formula	symmetry	system	functional	remark	result
zinc-blende ZnSe	F-43m	N on Se's site next to interstitial H, charge 0, C3v symmetry	RPBE at r²SCAN's lattice	-	bond length r(H–N) at the defect centre (64-site cell, one-point Brillouin-zone sampling) 1.029 angstrom
the gas-phase dissociative electron attachment e⁻ + CFI → CI⁻ + F	-	-	PBE0-D3(BJ)//ωB97X-D3(BJ)	not checked against measurements	0 K thermochemical limit for the reaction 3.09 eV